Computed values

Formula; System; Method; Distance between the central Si and the leaving O [Å]
third intermediate in the aqueous cleavage of the Si-O bond of SiF3-OAl(OH)2(H2O) (a cluster model of a silicate of Al) by F⁻; "3 further explicit waters, etchant at 1 mol/L, associative path; at this point: adduct"; B3LYP-D4/C-PCM; 1.859